| compound | space group | case | theory | remark | result |
|---|---|---|---|---|---|
| rhombohedral B2 Hf1 O6 Pb1 | R3̄ | - | GGA-PBEsol | - | static k value 21.6 |
| ZrPt2S2Se4 | P3m1 | - | rVV10 | without LO-TO splitting | top zone-centre optical mode 301 1/cm |
| InSiTe3 | P-31m | -2.4% uniaxial strain along [1-100], other dimensions held | HSE06+D3 | without LO-TO splitting | top zone-centre optical mode 502 1/cm |
| rhombohedral H1 Na1 Se1 | R3̄m | - | GGA-PBEsol | - | wavenumber of the lowest-lying optical phonon at the Brillouin zone centre (negative if imaginary) 73.71 1/cm |
| rhombohedral Au1 Cu1 F6 | R3̄ | - | HISS | - | cell volume per atom 15.3 Å3/atom |
| tetragonal Mo1 Nb1 Ta1 W1 | I4/mmm | -1% biaxial strain in the (001) plane | r²SCAN | - | mean density of states in a window of roughly ±0.2 eV centred on E_F 0.611 states/eV per atom; strain energy per atom 4.423 meV/atom; mean biaxial stress (tension positive) -4.188 GPa |
| tetragonal Co1 Mn4 Mo6 Pd1 | I4/mmm | on the lattice of V6Mn4CoPd | r²SCAN | doubtful: the cells may be in different spin or electronic states, so their differences needn't come from the stated change; without LO-TO splitting | top zone-centre optical mode 263 1/cm |
| Al2PAsO8 | Cmmm | +3.6% shear strain between [001] and [100] | r²SCAN | without LO-TO splitting | top zone-centre optical mode 898 1/cm |
| rhombohedral Al1 Bi1 La1 O6 Ti1 | R3 | - | GGA-PBEsol | without LO-TO splitting | top zone-centre optical mode 699 1/cm |
| triclinic Ga1 In1 Se3 Te1 Zn1 | P1 | - | r²SCAN | - | cell parameter a 5.870 angstrom; cell parameter along the b axis 5.875 angstrom; c 6.905 angstrom; volumetric mass density 5.248 g/cc; average distance from each atom to its closest neighbor 2.488 angstrom; avg. distance from Se to its 3 NNs 2.507 angstrom |
| InAl3Sb2P2 | P3m1 | - | HSE06 | - | bulk modulus K 65 GPa |
| LiAuCl2 | I-42d | on the lattice of LiAgCl2 | r²SCAN+D3(BJ) | without LO-TO splitting | top zone-centre optical mode 363 1/cm |